Simulation summary

According to r²SCAN+rVV10, the reaction C=C + NH3 → C(NH2)-CH of one molecule with one C=C bond in hydrogenated amorphous carbon (a-C:H) with 36% H (modelled as C96H54) (at one 1.34 Å bond picked as typical, with the attacked C bonded to 1 H and 2 C, and the double bond's other C to 3 C at angles of 117° and 126° to the bond, at the transition state) (remark: the glass is a bond-switching model) has an imaginary wavenumber with the rest of the glass held still of 1400 cm-1, a distance from the attacked C to the double bond's other C of 1.50 Å, a distance from the attacked C to the molecule's N of 1.56 Å, a distance from the molecule's N to the transferred H of 1.18 Å and a distance from the double bond's other C to the transferred H of 1.56 Å.
According to r2SCAN meta-GGA, a Pd atom occupying a Mg lattice site in MgZn3Se4 (P-43m) (an ordered alloy) has a distance from the Pd atom to its nearest neighbour, Se (charge 0) of 2.51 Å, a displacement of the Pd atom from the lattice site (charge 0) of 0.21 Å, a distance from the Pd atom to its nearest neighbour, Se (charge -1) of 2.54 Å and a displacement of the Pd atom from the lattice site (charge -1) of 0.02 Å.
According to r²SCAN+rVV10, a wurtzite Al0.67Sc0.33N(0001) film sandwiched between Ti-terminated TiN(111) electrodes under short-circuit conditions (8 cation planes thick, ordered alloy with zigzag chains of the rarer cation, rock-salt TiN strained to fit the film, single domain, with Al in place of the metal of the electrode's first plane at its top interface, at the bottom electrode) (remark: this method missed its lab check; the electrode is strained by up to 5.6%; an interface reacted; includes any change in the interface's bonding) has a change in the electron barrier on polarization switching (pointing away from the electrode minus toward it) of -1.05 eV and an effective screening length of -0.041 Å.
At the r²SCAN-D4/SMD//B3LYP-D4 with no outer waters and a literature proton hydration energy level, the ionization equilibrium [Ce(C2H6O7P2)(H2O)6]⁺ ⇌ H⁺ + [Ce(C2H5O7P2)(H2O)6] in aqueous media (ligand, in any protonation state: 1-hydroxyethane-1,1-diphosphonate) (remark: the same calculation in ωB97M-V/SMD missed its lab check; the method's mean absolute error on like measurements is 4.0 log units; Ce's f orbital was held fixed, which can move it by several kJ/mol) shows a pKa at 25 °C of 2.4.